At the r²SCAN level, Ag8InGa4 (C2/m) shows an imaginary part of the interband dielectric function at 3 eV of 7.8 and an imaginary part of the interband dielectric function at 5 eV of 3.7.